{"compound": "AlN", "system": "magnesium–zinc defect pair (Mg_{Al}–Zn_{Al}), charge -1, spin 1/2, about Cs symmetry, nucleus: Al with 4 N at 1.85 to 1.91 Å, 2.97 Å from the atom with the most spin", "method": "PBEsol on HSE06 geometries", "²⁷Al nuclear quadrupole coupling constant (NQCC) [MHz]": -4.06, "spin-up minus spin-down electron count in the atom's Voronoi cell [electrons]": -0.002}
{"compound": "α-Al2O3", "system": "osmium substitutional on aluminum, charge +3, spin 1, about C1 symmetry, nucleus: Al with 6 O at 1.79 to 2.10 Å, 2.92 Å from the atom with the most spin", "method": "PBEsol on HSE06 geometries", "²⁷Al nuclear quadrupole coupling constant (NQCC) [MHz]": -4.10, "spin-up minus spin-down electron count in the atom's Voronoi cell [electrons]": 0.006}